Computed values

- dehydrated a-SiO$_2$ (1.4 free OH nm⁻², strained and exposed Si), reaction SiHCl3 → SiCl3* + H*, supercell area 1.45 nm², p$_{gas}$ = 10 Pa: transition-state theory on r2SCAN+rVV10 (remark: this method missed its lab check on sticking probabilities; one patch of a glass that a learned potential made; the product can fall back, so it assumes a further step that takes 1 s; the slab has a lower form) log10 of the net rate per site in s⁻¹ at 150 °C, for this reaction in the absence of competing ones -2.4, log10 of the net rate per site in s⁻¹ at 250 °C, for this reaction in the absence of competing ones -2.0, log10 of the net rate per site in s⁻¹ at 350 °C, for this reaction in the absence of competing ones -1.8, log10 of the net rate per site in s⁻¹ at 450 °C, for this reaction in the absence of competing ones -2.5
- bare W(110) surface, reaction Ru(tmm)(CO)3 → C7H5O3Ru* + H* (by C-H scission; Ru(tmm)(CO)3 = tricarbonyl(trimethylenemethane)ruthenium) at a full inhibitor layer of trimethoxy(propyl)silane (bound by Si(nPr)(OMe)3 → SiC5H13O2* + CH2O* + ½ H2; 2.0 per nm²), less one molecule per cell,, supercell area 1.48 nm², p$_{gas}$ = 10 Pa: transition-state theory on optB88-vdW//r2SCAN+rVV10 (remark: not checked against measurements; the reference layer relaxed to a lower form; with estimated vibrations) log10 of the net rate per site in s⁻¹ at 150 °C, for this reaction in the absence of competing ones 4.2, log10 of the net rate per site in s⁻¹ at 250 °C, for this reaction in the absence of competing ones 4.2, log10 of the net rate per site in s⁻¹ at 350 °C, for this reaction in the absence of competing ones 4.1
- bare Mo(110), reaction MoO2Cl2 → MoO2Cl* + Cl* at a full inhibitor layer of chlorotrimethylsilane (bound by SiMe3Cl → SiC3H9* + Cl*; 2.0 per nm²), 1.54 nm² cell, gas at 10 Pa: transition-state theory on rev-vdW-DF2//r2SCAN+rVV10 (remark: not checked against measurements; an unconfirmed saddle; the inhibitors move aside, over an unknown barrier; the product can fall back, so it assumes a further step that takes 1 s; with estimated vibrations) log10 of the net rate per site in s⁻¹ at 250 °C, for this reaction in the absence of competing ones 2.3, log10 of the net rate per site in s⁻¹ at 400 °C, for this reaction in the absence of competing ones 1.8, log10 of the net rate per site in s⁻¹ at 550 °C, for this reaction in the absence of competing ones 1.5
- amorphous HfO$_2$ with 6.7 OH per 100 Å² of surface, reaction O-H* + HfCp(NMe2)3 → O-Hf(C5H5)(NMe2)2* + HNMe2 (HfCp(NMe2)3 = (cyclopentadienyl)tris(dimethylamido)hafnium) at a full inhibitor layer of 3-hexyne (bound by hexyne + H* → C6H11*; 2.5 per nm²), less one molecule per cell,, supercell area 1.19 nm², p$_{gas}$ = 10 Pa: transition-state theory on r2SCAN+rVV10 (remark: not checked against measurements; a spectator ligand has slipped on or left its metal; includes a rearrangement of the surface; one patch of a glass that a learned potential made; with estimated vibrations) log10 of the net rate per site in s⁻¹ at 150 °C, for this reaction in the absence of competing ones 0.2, log10 of the net rate per site in s⁻¹ at 250 °C, for this reaction in the absence of competing ones -0.6, log10 of the net rate per site in s⁻¹ at 350 °C, for this reaction in the absence of competing ones -1.3
- amorphous Si$_3$N$_4$ film surface with NH$_2$ and NH site densities of 4.3 and 4.3 nm⁻², respectively, reaction Ru(tmm)(CO)3 → Ru(tmm)(CO)2* + CO (Ru(tmm)(CO)3 = tricarbonyl(trimethylenemethane)ruthenium) at a full inhibitor layer of butanal (bound by butanal → C4H8O*; 0.9 per nm²), supercell area 1.16 nm², p$_{gas}$ = 10 Pa: transition-state theory on rev-vdW-DF2//r2SCAN+rVV10 (remark: not checked against measurements; an unconfirmed saddle; its edge-sharing tetrahedra may be unusually reactive; one patch of a glass that a learned potential made; the slab has a lower form; with estimated vibrations) log10 of the net rate per site in s⁻¹ at 150 °C, for this reaction in the absence of competing ones -13.0, log10 of the net rate per site in s⁻¹ at 250 °C, for this reaction in the absence of competing ones -10.5, log10 of the net rate per site in s⁻¹ at 350 °C, for this reaction in the absence of competing ones -8.8
- bare Ru(0001) surface, reaction HfCp(NMe2)3 → C11H22HfN3* + H* (by C-H scission; HfCp(NMe2)3 = (cyclopentadienyl)tris(dimethylamido)hafnium) at a full inhibitor layer of butanal (bound by butanal → C4H7O* + ½ H2; 3.8 per nm²), less one molecule per cell,, supercell area 1.57 nm², p$_{gas}$ = 10 Pa: transition-state theory on rev-vdW-DF2//r2SCAN+rVV10 (remark: not checked against measurements; assumes that the H is carried off; with estimated vibrations) log10 of the net rate per site in s⁻¹ at 150 °C, for this reaction in the absence of competing ones -2.4, log10 of the net rate per site in s⁻¹ at 250 °C, for this reaction in the absence of competing ones -3.3, log10 of the net rate per site in s⁻¹ at 350 °C, for this reaction in the absence of competing ones -3.8
- amorphous Al$_2$O$_3$ with 7.2 OH per 100 Å² of surface, reaction [C5HF6O2]* + MoO2Cl2 → Cl* + [C5HF6O2]MoO2Cl at a full inhibitor layer of hexafluoroacetylacetone (enol) (bound by Hhfac + OH* → C5HO2F6* + H2O; 2.7 per nm²), less one molecule per cell,, supercell area 1.11 nm², p$_{gas}$ = 10 Pa: transition-state theory on optB88-vdW//r2SCAN+rVV10 (remark: not checked against measurements; from a constrained structure, not a true saddle; one patch of a glass that a learned potential made; the constraint may raise the top; the products lie above the transition state; the slab has a lower form; with estimated vibrations) log10 of the net rate per site in s⁻¹ at 250 °C, for this reaction in the absence of competing ones -9.1, log10 of the net rate per site in s⁻¹ at 400 °C, for this reaction in the absence of competing ones -7.6, log10 of the net rate per site in s⁻¹ at 550 °C, for this reaction in the absence of competing ones -6.7
- clean TiN(100) surface, reaction RuCp2 → C10H9Ru* + H* (by C-H scission, with the H going to the surface's N; RuCp2 = bis(cyclopentadienyl)ruthenium) at a full inhibitor layer of butanal (bound by butanal → C4H7O* + ½ H2; 5.6 per nm²), less one molecule per cell,, supercell area 1.78 nm², p$_{gas}$ = 10 Pa: transition-state theory on rev-vdW-DF2//r2SCAN+rVV10 (remark: not checked against measurements; a spectator ligand has slipped on or left its metal; an unconfirmed saddle; the product can fall back, so it assumes a further step that takes 1 s; with estimated vibrations) log10 of the net rate per site in s⁻¹ at 150 °C, for this reaction in the absence of competing ones -46.4, log10 of the net rate per site in s⁻¹ at 250 °C, for this reaction in the absence of competing ones -39.9, log10 of the net rate per site in s⁻¹ at 350 °C, for this reaction in the absence of competing ones -35.4